{"formula": "fragmentation of surface-bound Ru(CO)₄ into surface-bound Ru(CO)₃ and CO on aluminum-terminated RuAl(100) with 14.9 predeposited aluminum atoms per square nanometer", "case": "surface cell area 1.07 nm²", "xc": "rev-vdW-DF2", "remark": "this method missed its lab check on clean surfaces' barriers; the layer is metastable", "activation barrier from the adsorbed reactant [eV]": 0.06, "energy of the transition state relative to the gas-phase reactant [eV]": -3.13}
{"formula": "reaction Rh(MeCp)(chd)* → Rh(MeCp)* + chd* on Rh(211) precovered with 7.9 NH per nm²", "case": "1.78 nm² cell, chd: 1,3-cyclohexadiene", "xc": "rev-vdW-DF2", "remark": "this method missed its lab check on clean surfaces' barriers; DFT didn't follow the whole path", "activation barrier from the adsorbed reactant [eV]": 1.73, "energy of the transition state relative to the gas-phase reactant [eV]": 0.72}
{"formula": "hydrogen loss from adsorbed cyclo[CCH₂CH₂CHCHCH₂CH₂CH] forming cyclo[CCH₂CHCHCHCH₂CH₂CH]* and H* on Al/Cu-terminated θ-CuAl₂(101)", "xc": "optB88-vdW//rev-vdW-DF2", "remark": "the same calculation in rev-vdW-DF2 missed its lab check", "activation barrier from the adsorbed reactant [eV]": 0.97}
{"formula": "CH₃CHCHC(CH₃)O* → CH₃CCHC(CH₃)O* + H* on Co/Si-terminated CoSi₂(110)", "xc": "optB88-vdW//rev-vdW-DF2", "remark": "the same calculation in rev-vdW-DF2 missed its lab check", "activation barrier from the adsorbed reactant [eV]": 0.98, "energy of the transition state relative to the gas-phase reactant [eV]": -1.21}
{"formula": "decomposition of *(CH₃)₂NNH₂ to *N(CH₃)₂ and *NH₂ on CH₂CHCH₂-modified Mo(110) (CH₂CHCH₂ coverage 2.7 nm⁻²)", "case": "surface cell area 1.12 nm²", "xc": "rev-vdW-DF2", "remark": "this method missed its lab check on clean surfaces' barriers; the layer rearranges into a higher form than its reference, and a lower one may exist", "activation barrier from the adsorbed reactant [eV]": 0.37, "energy of the transition state less that on the clean surface, both relative to the gas [eV]": 0.81}
{"formula": "reaction Al(MeCp)I* → AlI* + (MeCp)* on Al-terminated D023-ZrAl3(110)", "xc": "rev-vdW-DF2", "remark": "this method missed its lab check", "activation barrier from the adsorbed reactant [eV]": 0.44}
{"formula": "the reaction Si2Cl6* → 2 SiCl3* on Si-terminated PtSi(011) (axes b < a < c) precovered with 3.8 CH3 per nm²", "case": "1.58 nm² cell", "xc": "r²SCAN+rVV10//rev-vdW-DF2", "remark": "the same calculation in rev-vdW-DF2 missed its lab check on clean surfaces' barriers; the path may rise further; only an estimate, as no saddle converged; further bonds break past the saddle", "activation barrier from the adsorbed reactant [eV]": 0.49, "energy of the transition state relative to the gas-phase reactant [eV]": -0.15}
{"formula": "the reaction Hf(cyclo[C(CH2)CHCHCHCH])* → Hf* + cyclo[C(CH2)CHCHCHCH]* on Si-terminated HfSi(210) (axes b < c < a)", "xc": "r²SCAN+rVV10//rev-vdW-DF2", "remark": "the same calculation in rev-vdW-DF2 missed its lab check", "activation barrier from the adsorbed reactant [eV]": 3.17}
{"formula": "bond scission in adsorbed CH₃CCHC(CH₂)O yielding CH₂CCHC(CH₂)O* + H* on the Ni/Si termination of NiSi(010) (Miller indices for b < a < c)", "xc": "r²SCAN+rVV10//rev-vdW-DF2", "remark": "the same calculation in rev-vdW-DF2 missed its lab check", "activation barrier from the adsorbed reactant [eV]": 1.01}
{"formula": "the reaction SiHCl3* → SiCl3* + H* on Co/Si-terminated CoSi(100) precovered with 1.3 iPr-amd per nm²", "case": "1.56 nm² cell, iPr-amd: N,N'-diisopropylacetamidinate", "xc": "optB88-vdW//rev-vdW-DF2", "remark": "the same calculation in rev-vdW-DF2 missed its lab check on clean surfaces' barriers", "activation barrier from the adsorbed reactant [eV]": 0.53}
{"formula": "surface reaction AlH₂(hfac)(ads) → AlH₂(ads) + hfac(ads) on Cu(111)", "case": "hfac: hexafluoroacetylacetonate", "xc": "RPBE//rev-vdW-DF2", "remark": "a bond is so stretched that an adsorbate may be little more than its pieces; DFT didn't follow the whole path; the top lies below the separated reactants or products", "activation barrier from the adsorbed reactant [eV]": 2.09}
{"formula": "BH₃* dissociation to BH₂* + H* on O/Ru(0001) with 11.8 O atoms/nm²", "case": "surface cell area 1.02 nm²", "xc": "rev-vdW-DF2", "remark": "this method missed its lab check on clean surfaces' barriers", "activation barrier from the adsorbed reactant [eV]": 0.15, "reverse activation barrier from the separately adsorbed products [eV]": 0.21, "energy of the transition state less that on the clean surface, both relative to the gas [eV]": 1.38}
{"formula": "dissociation of adsorbed Ir(C₂H₄) into adsorbed Ir and adsorbed C₂H₄ on the Ir(111) surface at an initial nitrogen coverage of 5.8 atoms/nm²", "case": "surface cell area 1.03 nm²", "xc": "r²SCAN+rVV10//rev-vdW-DF2", "remark": "the same calculation in rev-vdW-DF2 missed its lab check on clean surfaces' barriers; the surface itself rearranges; only an estimate, as no saddle converged", "activation barrier from the adsorbed reactant [eV]": 2.17, "reverse activation barrier from the separately adsorbed products [eV]": 1.62}
{"formula": "Si₂H₆* dissociation into SiH₃SiH₂* and H* on Si-terminated TaSi₂(101̄2) with 15.7 preadsorbed F atoms per nm²", "case": "surface cell area 1.53 nm²", "xc": "r²SCAN+rVV10//rev-vdW-DF2", "remark": "the same calculation in rev-vdW-DF2 missed its lab check on clean surfaces' barriers; the surface itself rearranges; the layer rearranges into a lower form than its reference; it may split as it lands; the layer has a lower arrangement that the search missed; counts from the reactant's rearranged layer; the search may have missed a lower arrangement of the layer; may include a further rebuilding of the surface", "activation barrier from the adsorbed reactant [eV]": 0.80}